Computed values

* BaCaAsBr (space group R-3m): HSE06 hybrid DFT CBM effective mass 0.62 mₑ
* FeCo2Ni9 (space group P4/mmm), under an applied pressure of 4 GPa: DFT (PBEsol) average DOS within approximately ±0.4 eV of the Fermi level 1.223 states/eV per atom, spin polarisation in the vicinity of the Fermi level -68.29 %, shear modulus (VRH average) 118.6 GPa, Young's modulus (Voigt–Reuss–Hill average) 307.8 GPa, C11 348.1 GPa, C12 205.5 GPa
* PdFe2Te4 (space group C2/m), two-up, two-down spin sequence: SOGGA11 magnetic moment per atom 0.0 μ_B/atom
* GaBAs2 (space group Pmc21): HSE06 hybrid DFT volumetric mass density 5.370 g cm⁻³, ⟨dNN⟩ 2.176 Å, cell length a 3.635 Å, lattice constant b 6.449 Å, unit-cell edge length c 6.077 Å, ⟨dNN⟩ (B site, 4-fold coordination) 2.125 Å